DFT results

Zr2MoGe2 [P4/mbm] by PET-OMat-S (machine-learned potential) → shear modulus (Hill average) 91.91 GPa, Young's modulus (Hill average) 228.1 GPa, elastic constant C11 264.8 GPa, elastic constant C12 111.4 GPa, elastic constant C13 88.81 GPa, elastic constant C33 222.1 GPa
SrLaGa<sub>2</sub> intermetallic [P2<sub>1</sub>/m] by MACE-MPA-0 (machine-learned potential) → shear modulus (Hill average) 17.63 GPa, Young's modulus (Hill average) 44.92 GPa, Poisson's ratio (Hill average) 0.274, longitudinal speed of sound in a polycrystal 3.337 km/s, transverse speed of sound in a polycrystal 1.861 km/s, elastic Debye temperature 198.9 K
Ta<sub>7</sub>Mo intermetallic [R-3m] by EAM (force field) → shear modulus (Hill average) 73.44 GPa, Young's modulus (Hill average) 196.3 GPa, elastic constant C11 306.8 GPa, elastic constant C12 152.8 GPa, elastic constant C13 140.3 GPa, elastic constant C33 317.5 GPa
MnCoPt<sub>4</sub>Ni<sub>8</sub> intermetallic [P-1] by MACE-MPA-0 (machine-learned potential) → shear modulus (Hill average) 82.81 GPa, Young's modulus (Hill average) 219.6 GPa, highest zone-centre vibration of the computed cell 241.4 cm⁻¹, energy of mixing from CoPt2Ni4 and MnPt2Ni4 in the C2/m structure -3.699 meV/atom, Poisson's ratio (Hill average) 0.326, longitudinal speed of sound in a polycrystal 5.012 km/s